{"compound": "(101) surface of α-cristobalite SiO2 with 4.9 Q³ silanols per nm²", "system": "reaction O-H* + Al(NMe2)3 → O-Al(NMe2)2* + HNMe2 (first ligand exchange), 1.63 nm² cell", "method": "rev-vdW-DF2//r2SCAN+rVV10", "remark": "r2SCAN+rVV10 missed its lab check on barriers; no saddle was found; the barrier from the intact adsorbed state is unknown; the path ends above the lowest product, and the step's own rise may be far lower", "overall kinetic barrier (largest E_later − E_earlier over all pairs of states, counting desorption) [eV]": 1.75}